First-principles data

compound; space group; case; measured; theory; remark; result
Nb2CrMn; #123; neutral Cr vacancy defect, periodic cell with 32 atoms; -; PBEsol; -; density of states within about 0.4 eV of the Fermi level 0.809 states/eV per atom
Ag2TeS2Se; #9; Po-for-Te substitution, substitution level 1/8; -; HSE06; -; "computed widest gap near the Fermi level 2.328 eV; computed gap between filled and empty levels 2.328 eV"
AuAl; #193; -; AuAl (phase not stated): formation enthalpy = -18.5 kcal/mol, or -0.401 eV/atom (298 K); optB88-vdW; doubtful: it includes the strain energy of another functional's geometry; formation energy -0.4 eV/atom
MgBi2O6; #136; Au-for-Mg substitution, substitution level 1/4; -; r²SCAN; -; "lattice constant a 4.869 Å; lattice constant c 9.936 Å; mean distance from the doped site to its 6 nearest neighbours 2.124 Å; change in volume per atom 2.884 %"
CaMgNi2In4; #38; Cd-for-Ca substitution, substitution level 1/4; -; PET-MAD-S 1.6 (machine-learned potential); -; substitution energy 1.5 eV
Sr2NiCuAs2; P-6m2; neutral As vacancy (next to 3 Ni), 24-atom cell; -; r²SCAN; doubtful; density of states within about 0.4 eV of the Fermi level 0.426 states/eV per atom
Ca2ZnGa6; #12; (110)-oriented surface, thickness t = 20.1 Å; -; r²SCAN; -; work function 3.3 eV
TaPdZn2; P4/mmm; -; -; HSE06; -; computed band gap 0.0 eV